Gd₃Au₄Al₂ (space group C2/m) was studied in r²SCAN, where its (ρλ)_max (worst transport axis) equals 36.5 ×10⁻¹⁶ Ω m².

YScH₂Br₄ (space group P-6m2) was studied in r2SCAN + SOC, where its spin splitting of the valence band equals 0.00 meV and its CB spin splitting equals 0.00 meV.

Pb2HgNpO8 (space group Cmmm) was studied in r²SCAN, where its magnetic moment per atom equals 0.00 μB per atom.

Cs₂SeBr₄Cl₂ (space group I4/mmm) was studied in HSE, where its computed E_g (direct) equals 2.92 eV and its computed fundamental gap including spin–orbit effects equals 2.49 eV.

Within r²SCAN, Ta₂WMo₈ (space group C2/m) is found to have an intensity reflection coefficient at 450 nm of 59 %, an intensity reflection coefficient at 550 nm of 58 %, an intensity reflection coefficient at 633 nm of 60 % and an intensity reflection coefficient at 650 nm of 61 %.

Within r²SCAN, Sc6MnCu5 (space group Immm) is found to have a main component V_zz of the EFG tensor at Mn of -2.04 ×10²¹ V/m², an EFG asymmetry parameter η at the Mn site of 0.77, an absolute value of eQV_zz/h at the manganese nucleus of 16.3 MHz and a highest Mn NQR frequency of 4.48 MHz.

Within r2SCAN+U, SrCoTaO5 (space group C2/c) is found to have a band-gap shift per unit pressure of 8.4 meV/GPa, a computed volume deformation potential of the band gap a_V of -0.86 eV, a computed derivative of the smallest direct gap with respect to ln V of -0.39 eV, a logarithmic volume derivative of the magnetic moment of 0.01 and a modulus of hydrostatic compression of 103 GPa.

Zr₄C₂BiSb (space group P-6m2) was studied in r²SCAN, where its density of states at the Fermi level with spin-orbit coupling equals 0.48 per eV per atom.

Within r2SCAN+rVV10, C₁₆H₂₈CuN₂O₁₀S₄ (space group P-1) is found to have a mean local plus induced spin moment per Cu atom of 1 Bohr magnetons.

MgSc2V2O8 (space group C2) was studied in r2SCAN+U, where its electron effective mass m* equals 6.90 m_0.

Within r²SCAN, Sr₂Be₂SnO₆ (space group R-3m) is found to have a ΔH_f of -2.70 eV per atom.

Sc₂Pt₄InAl (space group P-3m1) was studied in r²SCAN, where its volume equals 17.9 Å3/atom.

Within r2SCAN+U, Ni3Mn2Cr(PO4)6 (space group P1) is found to have a net magnetization of 0.39 T and a spin polarization P at the Fermi energy of 100 %.

Mn₂InTaO₆ (space group R3) was studied in r2SCAN+U, where its ΔH_f equals -2.43 eV per atom.

HfVSi₂O₇ (space group C2) was studied in HSE, where its computed E_g (direct) equals 3.55 eV and its computed fundamental gap including spin–orbit effects equals 3.50 eV.

Within r2SCAN+rVV10, GaPSe₃S (space group P1) is found to have a main component V_zz of the EFG tensor at S of 17.6 ×10²¹ V/m², an EFG asymmetry parameter η at the S site of 0.83, an absolute value of eQV_zz/h at the sulfur nucleus of 29.5 MHz and a highest S NQR frequency of 16.4 MHz.

Sr₄P₂O (space group Cmce) was studied in r2SCAN+rVV10, where its K_0 equals 54 GPa.

Within r²SCAN, PdSb₂O₄ (space group P4/ncc) is found to have a mean atoms-in-molecules (AIM) basin volume for Pd of 14.2 Å3, a mean atoms-in-molecules (AIM) basin volume for Sb of 21.8 Å3 and a mean atoms-in-molecules (AIM) basin volume for O of 12.9 Å3.

Within HSE, Ag₃Co₂Cl₈ (space group C2/m) is found to have a computed spin-resolved band gap (one channel) of 3.57 eV.

Within r²SCAN, PdAu2F8 (space group P21/c) is found to have an elastic stiffness constant C11 of 31.4 GPa, an elastic stiffness constant C12 of 16.3 GPa, an elastic stiffness constant C13 of 17.2 GPa, an elastic stiffness constant C22 of 87.2 GPa, an elastic stiffness constant C23 of 30.5 GPa and an elastic stiffness constant C33 of 54.5 GPa.

ScMg₂Zn₉ (space group R-3m) was studied in r²SCAN, where its orbital-resolved DOS at E_F for Sc 3d (eV⁻¹ per Sc atom) equals 1.30 and its orbital-resolved DOS at E_F for Zn 3d (eV⁻¹ per Zn atom) equals 0.009.

LaIn (space group Pmma) was studied in r²SCAN, where its main component V_zz of the EFG tensor at La equals -9.51 ×10²¹ V/m², its EFG asymmetry parameter η at the La site equals 0.14, its absolute value of eQV_zz/h at the lanthanum nucleus equals 47.4 MHz, its highest La NQR frequency equals 10.1 MHz, its main component V_zz of the EFG tensor at In equals -6.95 ×10²¹ V/m² and its EFG asymmetry parameter η at the In site equals 0.14.

Zr₃Pt₃As₄ (space group I-43d) was studied in r²SCAN, where its band gap E_g neglecting spin-orbit coupling (r2SCAN) equals 1.30 eV.

TaGeSi (space group P3₂12) was studied in r²SCAN, where its (ρλ)_max (worst transport axis) equals 18.4 ×10⁻¹⁶ Ω m².

Within r²SCAN, Mg₆PtAu₂ (space group Immm) is found to have an unscreened Drude ħω_p of 6.48 eV, a lowest unscreened intraband plasma energy over electric-field directions of 6.39 eV, a lowest plasmon energy of 8.93 eV, a localised surface plasmon Q factor (−ε_1/ε_2) for 633 nm light of 1.6, an opaque-surface solar absorptance α_sol of 22 % and a fraction of daylight transmitted by a 10-nm-thick film of 29 %.

Within HSE, Bi₃ScO₇ (space group C222₁) is found to have a computed energy gap of 0.10 eV.

RhPtCuIn (space group F-43m) was studied in r²SCAN, where its absorption cross section per unit volume of a small sphere in water from 400 to 700 nm equals 18 μm²/μm³ and its absorption cross section per unit volume of a small sphere in water from 700 to 1350 nm equals 5.3 μm²/μm³.

Within r2SCAN+rVV10, Rb₃Np₃ZrSe₈ (space group R-3m) is found to have a ΔH_f of -1.75 eV per atom.

Within r²SCAN, Ti₂RhPt (space group C2/m) is found to have a volume of 15.1 Å3/atom.

Within r2SCAN+rVV10, C₅H₆CoO₄ (space group P2/c) is found to have a K_0 of 19 GPa.

Within r²SCAN, Sr₂CaAg₆ (space group P6/mmm) is found to have a NN Ag–Ag separation of 2.73 Å, a Ca–Ag nearest-neighbor distance of 3.35 Å and a Sr–Ag nearest-neighbor distance of 3.38 Å.

WMoTe₃Se (space group P-6m2) was studied in r2SCAN+rVV10, where its mean atoms-in-molecules (AIM) basin volume for W equals 16.5 Å3, its mean atoms-in-molecules (AIM) basin volume for Mo equals 15.3 Å3, its mean atoms-in-molecules (AIM) basin volume for Te equals 29.4 Å3 and its mean atoms-in-molecules (AIM) basin volume for Se equals 26.0 Å3.